{"formula": "monoclinic Au4RhSc", "sg": "#12", "xc": "r2SCAN", "per-atom electron population of the occupied Sc(3d) states": 1.8, "centre of gravity of the occupied Sc 3d states with respect to the Fermi energy [eV]": -3.09, "per-atom electron population of the occupied Rh(4d) states": 8.6, "centre of gravity of the occupied Rh 4d states with respect to the Fermi energy [eV]": -1.81, "per-atom electron population of the occupied Au(5d) states": 9.7, "centre of gravity of the occupied Au 5d states with respect to the Fermi energy [eV]": -4.79}
{"formula": "triclinic C34H28N6O2", "sg": "#2", "xc": "r2SCAN+rVV10", "per-atom electron population of the occupied C(2p) states": 2.8, "barycentre of the filled part of the C 2p band referenced to the valence band edge E_v [eV]": -4.83, "per-atom electron population of the occupied H(1s) states": 0.7, "barycentre of the filled part of the H 1s band referenced to the valence band edge E_v [eV]": -5.56, "per-atom electron population of the occupied O(2p) states": 4.3, "barycentre of the filled part of the O 2p band referenced to the valence band edge E_v [eV]": -4.58}
{"formula": "NdBiO4", "sg": "P2/c", "xc": "r2SCAN", "per-atom electron population of the occupied Nd(5d) states": 1.1, "barycentre of the filled part of the Nd 5d band referenced to the valence band edge E_v [eV]": -2.25, "per-atom electron population of the occupied Bi(6s) states": 1.1, "barycentre of the filled part of the Bi 6s band referenced to the valence band edge E_v [eV]": -8.47, "per-atom electron population of the occupied Bi(6p) states": 1.1, "barycentre of the filled part of the Bi 6p band referenced to the valence band edge E_v [eV]": -3.67}
{"formula": "cubic Co2Cr3N", "sg": "#213", "xc": "r2SCAN", "per-atom electron population of the occupied Cr(3d) states": 4.9, "centre of gravity of the occupied Cr 3d states with respect to the Fermi energy [eV]": -2.35, "per-atom electron population of the occupied Co(3d) states": 7.7, "centre of gravity of the occupied Co 3d states with respect to the Fermi energy [eV]": -2.52, "per-atom electron population of the occupied N(2p) states": 4.2, "centre of gravity of the occupied N 2p states with respect to the Fermi energy [eV]": -5.88}
{"formula": "triclinic C16H15NO4S", "sg": "#2", "xc": "r2SCAN+rVV10", "per-atom electron population of the occupied C(2p) states": 2.7, "barycentre of the filled part of the C 2p band referenced to the valence band edge E_v [eV]": -5.07, "per-atom electron population of the occupied H(1s) states": 0.6, "barycentre of the filled part of the H 1s band referenced to the valence band edge E_v [eV]": -5.88, "per-atom electron population of the occupied O(2p) states": 4.6, "barycentre of the filled part of the O 2p band referenced to the valence band edge E_v [eV]": -3.78}
{"formula": "tetragonal Zn2Ni2Y", "sg": "#139", "xc": "r2SCAN", "per-atom electron population of the occupied Y(4d) states": 2.3, "centre of gravity of the occupied Y 4d states with respect to the Fermi energy [eV]": -2.48, "per-atom electron population of the occupied Ni(3d) states": 9.0, "centre of gravity of the occupied Ni 3d states with respect to the Fermi energy [eV]": -1.80, "per-atom electron population of the occupied Zn(3d) states": 9.9, "centre of gravity of the occupied Zn 3d states with respect to the Fermi energy [eV]": -7.36}
{"formula": "triclinic C13H12O2S2", "sg": "#2", "xc": "r2SCAN+rVV10", "per-atom electron population of the occupied S(3p) states": 2.7, "barycentre of the filled part of the S 3p band referenced to the valence band edge E_v [eV]": -5.04}
{"formula": "monoclinic HfK2F6", "sg": "#15", "xc": "r2SCAN", "per-atom electron population of the occupied K(3p) states": 6.0, "barycentre of the filled part of the K 3p band referenced to the valence band edge E_v [eV]": -9.48, "per-atom electron population of the occupied Hf(5d) states": 1.4, "barycentre of the filled part of the Hf 5d band referenced to the valence band edge E_v [eV]": -2.98, "per-atom electron population of the occupied F(2p) states": 5.6, "barycentre of the filled part of the F 2p band referenced to the valence band edge E_v [eV]": -1.61}
{"formula": "orthorhombic AuPdZr4", "sg": "#65", "xc": "r2SCAN", "per-atom electron population of the occupied Zr(4d) states": 3.0, "centre of gravity of the occupied Zr 4d states with respect to the Fermi energy [eV]": -1.54, "per-atom electron population of the occupied Pd(4d) states": 9.3, "centre of gravity of the occupied Pd 4d states with respect to the Fermi energy [eV]": -3.35, "per-atom electron population of the occupied Au(5d) states": 9.5, "centre of gravity of the occupied Au 5d states with respect to the Fermi energy [eV]": -5.35}
{"formula": "tetragonal MoTiInO6", "sg": "#102", "xc": "r2SCAN+U", "per-atom electron population of the occupied Mo(4d) states": 3.4, "barycentre of the filled part of the Mo 4d band referenced to the valence band edge E_v [eV]": -4.08, "per-atom electron population of the occupied O(2p) states": 4.9, "barycentre of the filled part of the O 2p band referenced to the valence band edge E_v [eV]": -3.11}
{"formula": "monoclinic CoRb2Cl5", "sg": "#10", "xc": "r2SCAN+U+rVV10", "per-atom electron population of the occupied Rb(4p) states": 6.0, "barycentre of the filled part of the Rb 4p band referenced to the valence band edge E_v [eV]": -8.85, "per-atom electron population of the occupied Co(3d) states": 7.2, "barycentre of the filled part of the Co 3d band referenced to the valence band edge E_v [eV]": -3.33, "per-atom electron population of the occupied Cl(3p) states": 5.6, "barycentre of the filled part of the Cl 3p band referenced to the valence band edge E_v [eV]": -1.63}
{"formula": "tetragonal Ni2Y5Sb", "sg": "#140", "xc": "r2SCAN", "per-atom electron population of the occupied Sb(5p) states": 3.9, "centre of gravity of the occupied Sb 5p states with respect to the Fermi energy [eV]": -3.17}
{"formula": "tetragonal BiPt2Pd9", "sg": "#123", "xc": "r2SCAN", "per-atom electron population of the occupied Bi(6p) states": 2.9, "centre of gravity of the occupied Bi 6p states with respect to the Fermi energy [eV]": -4.61}
{"formula": "La3Tl5", "sg": "Cmcm", "xc": "r2SCAN", "per-atom electron population of the occupied La(5d) states": 2.1, "centre of gravity of the occupied La 5d states with respect to the Fermi energy [eV]": -1.75, "per-atom electron population of the occupied La(4f) states": 0.1, "centre of gravity of the occupied La 4f states with respect to the Fermi energy [eV]": -1.14, "per-atom electron population of the occupied Tl(6s) states": 1.3, "centre of gravity of the occupied Tl 6s states with respect to the Fermi energy [eV]": -6.33}
{"formula": "K2CaGeCl6", "sg": "R3", "xc": "r2SCAN+rVV10", "per-atom electron population of the occupied K(3p) states": 6.0, "barycentre of the filled part of the K 3p band referenced to the valence band edge E_v [eV]": -12.33, "per-atom electron population of the occupied Ge(4s) states": 2.0, "barycentre of the filled part of the Ge 4s band referenced to the valence band edge E_v [eV]": -5.38, "per-atom electron population of the occupied Ge(4p) states": 1.5, "per-atom electron population of the occupied Cl(3p) states": 5.6}
{"formula": "tetragonal CuBiTeO6", "sg": "#102", "xc": "r2SCAN+U", "per-atom electron population of the occupied Bi(6s) states": 1.4, "centre of gravity of the occupied Bi 6s states with respect to the Fermi energy [eV]": -8.99, "per-atom electron population of the occupied Bi(6p) states": 1.1, "centre of gravity of the occupied Bi 6p states with respect to the Fermi energy [eV]": -5.39, "per-atom electron population of the occupied Cu(3d) states": 9.2, "centre of gravity of the occupied Cu 3d states with respect to the Fermi energy [eV]": -4.31}